DFT results

Compound & Space group & System & Functional & Remark & Result \\
\hline
monoclinic gallium sesquioxide & - & Au at the Ga position (AuGa), Ga site surrounded by 6 O atoms averaging 2.00 Å away, m$_{tot}$(q = +2) = 0 μB, m$_{tot}$(q = +1) = 1 μB & DD-r2SCAN & from an extrapolated curve; such barriers missed their lab check, and real ones can be far lower & ΔE$_b$ for electron capture, q = +2 (classical, from potential energy curves along the configuration coordinate) 1.51 eV \\
monoclinic hafnium(IV) oxide & P2$_1$/c, monoclinic & Hf vacancy defect neighboring an O vacancy defect (VHf–VO), O sublattice position coordinated by 3 Hf atoms, mean separation 2.08 Å, total spin magnetization 0 μB (charge state -2), 1 μB (charge state -3), metastable state of the -2 defect & DFT-r2SCAN & such barriers missed their lab check, and real ones can be far lower & ΔE$_b$ for electron capture, q = -2 (classical, from potential energy curves along the configuration coordinate) 0.09 eV; electron capture barrier from Marcus theory (initial charge state -2) 0.10 eV \\
3C-SiC & F-43m & interstitial H, net spin 1 μB at charge 0 and 0 μB at charge -1, in a metastable form at charge 0 & DD-r2SCAN & one charge is never the lowest (negative U); from an extrapolated curve; such barriers missed their lab check, and real ones can be far lower & E$_b$,p (classical, CC diagram, q = -1 before capture) 0.22 eV \\
low quartz (silicon(IV) oxide) & - & Hf at the Si position neighboring a F interstitial (Hf$_{Si}$–F$_{i}$), spin-polarized, total moment 0 μB at charge state +1 and 1 μB at charge state 0, not the lowest-energy structure but a metastable one at charge state +1 & HISS & the same atoms are lower as another defect; a lower electronic state was found; one vibration describes it poorly; from an extrapolated curve; such barriers missed their lab check, and real ones can be far lower & ΔE$_b$ for electron capture, q = +1 (classical, from potential energy curves along the configuration coordinate) 0.46 eV \\
wurtzite gallium mononitride & P6$_3$mc, hexagonal & Mn at the Ga position neighboring a N vacancy defect (MnGa–VN), total spin moment of 5 μB in the 0 charge state and 4 μB in the -1 charge state & DD-r2SCAN & such barriers missed their lab check, and real ones can be far lower & ΔE$_b$ for electron capture, q = 0 (classical, from potential energy curves along the configuration coordinate) 0.04 eV; electron capture barrier from Marcus theory (initial charge state 0) 0.04 eV; non-radiative hole-capture barrier by Marcus theory, starting from charge state -1 2.25 eV \\
diamond cubic elemental silicon & - & substitutional Ga dopant neighboring a substitutional Zn dopant (GaSi–ZnSi), total spin moment of 1 μB in the 0 charge state and 0 μB in the -1 charge state & DD-r2SCAN & depends on the cell's size; from an extrapolated curve; such barriers missed their lab check, and real ones can be far lower & ΔE$_b$ for electron capture, q = 0 (classical, from potential energy curves along the configuration coordinate) 1.58 eV; E$_b$,p (classical, CC diagram, q = -1 before capture) 0.51 eV \\
zinc-blende GaP & F-43m & Sb on Ga's site, net spin 1 μB at charge +1 and 0 μB at charge 0 & DFT-HSE06 & such barriers missed their lab check, and real ones can be far lower & E$_b$,p (classical, CC diagram, q = 0 before capture) 1.29 eV; non-radiative hole-capture barrier by Marcus theory, starting from charge state 0 1.08 eV \\
monoclinic zirconium(IV) oxide & P2$_1$/c, monoclinic & C interstitial (C$_{i}$), spin-polarized, total moment 1 μB at charge state +3 and 0 μB at charge state +2, not the lowest-energy structure but a metastable one at charge state +3 & HISS & one charge is never the lowest (negative U); such barriers missed their lab check, and real ones can be far lower & ΔE$_b$ for electron capture, q = +3 (classical, from potential energy curves along the configuration coordinate) 1.21 eV; electron capture barrier from Marcus theory (initial charge state +3) 1.44 eV \\
β-trisilicon tetranitride & - & Mg at the Si position neighboring a Si-on-N antisite (MgSi–SiN), N sublattice position coordinated by 3 Si atoms, mean separation 1.74 Å, total spin magnetization 0 μB (charge state -1), 1 μB (charge state -2), metastable state of the -1 defect & DFT-r2SCAN & from an extrapolated curve; such barriers missed their lab check, and real ones can be far lower & ΔE$_b$ for electron capture, q = -1 (classical, from potential energy curves along the configuration coordinate) 0.03 eV \\
rutile TiO2 & P42/mnm & Hg on Ti's site, net spin 0 μB at charge +2 and 1 μB at charge +1 & DFT-r2SCAN & one charge is never the lowest (negative U); depends on the cell's size; such barriers missed their lab check, and real ones can be far lower & ΔE$_b$ for electron capture, q = +2 (classical, from potential energy curves along the configuration coordinate) 0.24 eV; electron capture barrier from Marcus theory (initial charge state +2) 0.34 eV \\
2H-tungsten(IV) sulfide & P6$_3$/mmc, hexagonal & C at the S position (CS), total spin moment of 0 μB in the 0 charge state and 1 μB in the -1 charge state & DFT-HSE06 & from an extrapolated curve; such barriers missed their lab check, and real ones can be far lower & ΔE$_b$ for electron capture, q = 0 (classical, from potential energy curves along the configuration coordinate) 0.79 eV; E$_b$,p (classical, CC diagram, q = -1 before capture) 0.84 eV \\
tetragonal SrTiO3 & I4/mcm & Cu on Ti's site, net spin 0 μB at charge +1 and 1 μB at charge 0 & DD-r2SCAN & a lower electronic state was found; depends on the cell's size; may include a distortion of the host itself; such barriers missed their lab check, and real ones can be far lower & ΔE$_b$ for electron capture, q = +1 (classical, from potential energy curves along the configuration coordinate) 0.48 eV; electron capture barrier from Marcus theory (initial charge state +1) 0.56 eV; E$_b$,p (classical, CC diagram, q = 0 before capture) 0.03 eV; non-radiative hole-capture barrier by Marcus theory, starting from charge state 0 0.04 eV \\
InGaZnO$_4$ (indium gallium zinc oxide) & P2/m, monoclinic & Ga-on-Zn antisite neighboring a Zn-on-Ga antisite (GaZn–ZnGa), ordered-cation model, N↑ − N↓ equivalent to 1 μB at q = +1 and 0 μB at q = 0, q = 0 not in its lowest-energy configuration but a metastable one & DFT-HSE06 & such barriers missed their lab check, and real ones can be far lower & ΔE$_b$ for electron capture, q = +1 (classical, from potential energy curves along the configuration coordinate) 0.54 eV \\
MgO (magnesium monoxide) & Fm$\bar{3}$m, cubic & Sn at the Mg position (SnMg), total spin moment of 0 μB in the +2 charge state and 1 μB in the +1 charge state & HISS & one charge is never the lowest (negative U); from an extrapolated curve; such barriers missed their lab check, and real ones can be far lower & ΔE$_b$ for electron capture, q = +2 (classical, from potential energy curves along the configuration coordinate) 0.07 eV \\
HfZrO$_4$ (hafnium zirconate) & Pc, monoclinic & N interstitial (N$_{i}$), spin-polarized, total moment 0 μB at charge state +3 and 1 μB at charge state +2, not the lowest-energy structure but a metastable one at charge state +2 & DFT-r2SCAN & the carrier changes its orbital on the way; one vibration describes it poorly; from an extrapolated curve; such barriers missed their lab check, and real ones can be far lower & ΔE$_b$ for electron capture, q = +3 (classical, from potential energy curves along the configuration coordinate) 0.02 eV \\
zinc-blende cadmium(II) telluride & F$\bar{4}$3m, cubic & Ni at the Cd position (NiCd), total spin moment of 2 μB in the 0 charge state and 1 μB in the -1 charge state & DFT-HSE06 & such barriers missed their lab check, and real ones can be far lower & ΔE$_b$ for electron capture, q = 0 (classical, from potential energy curves along the configuration coordinate) 0.10 eV; electron capture barrier from Marcus theory (initial charge state 0) 0.09 eV; non-radiative hole-capture barrier by Marcus theory, starting from charge state -1 1.33 eV \\
ZrSiO4 & I41/amd & vacancy of Si, net spin 0 μB at charge -2 and 1 μB at charge -3, in a metastable form at charge -2 & DFT-HSE06 & one charge is never the lowest (negative U); a lower electronic state was found; the carrier changes its orbital on the way; one vibration describes it poorly; from an extrapolated curve; such barriers missed their lab check, and real ones can be far lower & ΔE$_b$ for electron capture, q = -2 (classical, from potential energy curves along the configuration coordinate) 0.06 eV \\
corundum (aluminum(III) oxide) & - & vanadium at the Al position, total spin moment of 2 μB in the 0 charge state and 3 μB in the -1 charge state & DD-r2SCAN & such barriers missed their lab check, and real ones can be far lower & ΔE$_b$ for electron capture, q = 0 (classical, from potential energy curves along the configuration coordinate) 1.90 eV; electron capture barrier from Marcus theory (initial charge state 0) 1.85 eV \\
CaF2 & Fm-3m & vacancy of Ca, net spin 1 μB at charge -1 and 0 μB at charge -2 & DFT-r2SCAN & from an extrapolated curve; such barriers missed their lab check, and real ones can be far lower & E$_b$,p (classical, CC diagram, q = -2 before capture) 0.00 eV \\
tetragonal rutile tin(IV) oxide & - & substitutional Re on the Sn site, overall spin moment 2 μB when the defect charge is +1, 3 μB when it is 0 & HISS & such barriers missed their lab check, and real ones can be far lower & ΔE$_b$ for electron capture, q = +1 (classical, from potential energy curves along the configuration coordinate) 0.01 eV; electron capture barrier from Marcus theory (initial charge state +1) 0.01 eV; non-radiative hole-capture barrier by Marcus theory, starting from charge state 0 0.83 eV \\
bixbyite diindium trioxide & - & Te at the O position (TeO), spin-polarized, total moment 1 μB at charge state +3 and 0 μB at charge state +2, not the lowest-energy structure but a metastable one at charge state +3 & DFT-r2SCAN & it has rearranged away from the named sites; one charge is never the lowest (negative U); such barriers missed their lab check, and real ones can be far lower & ΔE$_b$ for electron capture, q = +3 (classical, from potential energy curves along the configuration coordinate) 0.17 eV \\
B4 zinc monoxide & - & N at the O position neighboring a H interstitial (N$_{O}$–H$_{i}$), spin-polarized, total moment 1 μB at charge state +1 and 0 μB at charge state 0, not the lowest-energy structure but a metastable one at charge state 0 & DD-r2SCAN & the carrier changes its orbital on the way; one vibration describes it poorly; from an extrapolated curve; such barriers missed their lab check, and real ones can be far lower & E$_b$,p (classical, CC diagram, q = 0 before capture) 0.02 eV \\
ZB indium monophosphide & - & Bi at the In position (BiIn), total spin moment of 0 μB in the +2 charge state and 1 μB in the +1 charge state & HISS & from an extrapolated curve; such barriers missed their lab check, and real ones can be far lower & ΔE$_b$ for electron capture, q = +2 (classical, from potential energy curves along the configuration coordinate) 0.96 eV \\